crystal & space group & method & remark & result \\
\hline
Hf1 Ir2 Sc2 & P-3m1 & LDA & - & density of states within about 0.2 eV of the Fermi level 0.588 states/eV per atom \\
Ge1 Si7 Sn2 & R3m & AM05 & doubtful: it includes the strain energy of another functional's geometry & formation energy 0.12 eV/atom \\